First-principles data

Compound, Space group, Method, Remark, Result
cubic NaCu₃TiSe₄, P-43m, r²SCAN shifted to the HSE06 gap, -, 589 nm absorption coefficient due to k-conserving transitions 0.00 per μm; theoretical maximum power conversion efficiency of a 0.5 μm thick solar cell from direct absorption 5.1 %
monoclinic K₂NiTiS₄, C2/c, r²SCAN+rVV10, -, electron effective mass for density of states calculations 18 mₑ; effective density of states in the conduction band at 300 K 2e+21 per cm³; spacing of the two lowest conduction bands in the spin channel of the CBM 0.00 eV; hole effective mass m_p* 10 mₑ; valence-band density-of-states effective mass 10 mₑ; N_V (300 K) 8e+20 per cm³
tetragonal Sr₂MgGa, P4/mmm, r²SCAN, "metallic, and in good metals electrons carry most of the heat", B/G 1.51; P-wave velocity V_P 3.78 km/s; transverse wave speed c_T 2.24 km/s; average elastic wave velocity v_m 2.48 km/s; Debye temperature 231 K; κ_min 0.45 W/(m·K)
orthorhombic Y₂Zn₃Ge₄, Cmce, r²SCAN, -, (ρλ)_max (worst transport axis) 39.8 ×10⁻¹⁶ Ω m²